DFT results

Compound, Symmetry, Theory, Result
MgNiVO9P2, Pnma, r2SCAN+U, EFG Vzz (Mg) 0.79 ×10²¹ V/m²; electric field gradient asymmetry η at the magnesium nucleus 0.38; absolute value of the nuclear quadrupole coupling constant of magnesium 3.79 MHz; Mg NQR frequency ν_NQR (highest line) 1.11 MHz; EFG Vzz (Ni) 3.42 ×10²¹ V/m²; electric field gradient asymmetry η at the nickel nucleus 0.76
Na2TcCl2F4, C2/m, r2SCAN, EFG Vzz (F) 10.9 ×10²¹ V/m²; electric field gradient asymmetry η at the fluorine nucleus 0.16
ZnB2S4O16, P2_1/c, r2SCAN, EFG Vzz (Zn) -3.56 ×10²¹ V/m²; electric field gradient asymmetry η at the zinc nucleus 0.49; absolute value of the nuclear quadrupole coupling constant of zinc 10.5 MHz; Zn NQR frequency ν_NQR (highest line) 3.02 MHz; EFG Vzz (B) 0.48 ×10²¹ V/m²; electric field gradient asymmetry η at the boron nucleus 0.59
Bi2Se2Cl7, P4/n, r2SCAN+rVV10, EFG Vzz (Bi) -21.5 ×10²¹ V/m²; electric field gradient asymmetry η at the bismuth nucleus 0.68; absolute value of the nuclear quadrupole coupling constant of bismuth 220 MHz; Bi NQR frequency ν_NQR (highest line) 35.2 MHz; EFG Vzz (Se) -30.8 ×10²¹ V/m²; electric field gradient asymmetry η at the selenium nucleus 0.67